- MnAlSi (P4/nmm): r²SCAN average volume per atom 14 Å³ per atom